compound; symmetry; method; mean atomic volume [A^3/atom]
BaAu4Bi12; Im-3; r²SCAN+rVV10; 30.9